First-principles data

Si(111) slab with a single H atom adsorbed on every top-layer atom, gain peak (mostly the Si-H stretch of SiH bonded to three Si; the lower in wavenumber of 2 such) in the infrared difference spectrum (after less before, reacting groups only, field normal to the surface, 20 cm-1 line width) of the step Si-H* + Hf(NEtMe)4 → Si-Hf(NEtMe)3* + HNEtMe, lateral cell size 1.2 nm²; r²SCAN+rVV10 (remark: the product may have lower forms); harmonic wavenumber 2118 cm-1
(101)-oriented alpha-cristobalite SiO2 with 4.9 Q3 Si-OH surface sites per nm², band of the wag of NH2 bonded to Hf (mixed with the Hf-N stretch of NH2 bonded to Hf; one mode per cell) at the reacting site after the step O-HfCl3* + NH3 → O-HfCl2(NH2)* + HCl (earlier: HfCl4 binds at O-H and loses Cl as HCl), lateral cell size 1.6 nm²; r²SCAN+rVV10 (remark: such values missed their lab check in r2SCAN+rVV10; the product may have lower forms; less sure, as it couples to atoms that were held); harmonic wavenumber 528 cm-1; harmonic wavenumber with D in place of H 412 cm-1